Computed values

When the reaction RuCp2* → Ru(cyclo[CCHCHCHCH])(Cp)* + H* on Ru(0001) precovered with 3.8 NH per nm² (1.59 nm² cell) is calculated with optB88-vdW//rev-vdW-DF2 (remark: the same calculation in rev-vdW-DF2 missed its lab check on clean surfaces' barriers; any barrier to entering the layer is left out), the ETS relative to the gas-phase reactant is -0.37 eV.